With r2SCAN+rVV10, we obtain for tetragonal Rb2TlInTe4 in I-42m, No. 121 a magnetization M of 0.00 μB per atom.
With DFT (r2SCAN), we obtain for rhombohedral TiV4Al2C3 in R-3m, No. 166 a magnetization M of 0.00 μB per atom.
Calculations on V3As4O15 in P1 with r2SCAN+U (remark: the magnetic order is undecided) yield a magnetization M of 0.05 μB per atom.
Calculations on rhombohedral LiGe3SbTe5 in R3m, No. 160 with r2SCAN+rVV10 yield a magnetization M of 0.00 μB per atom.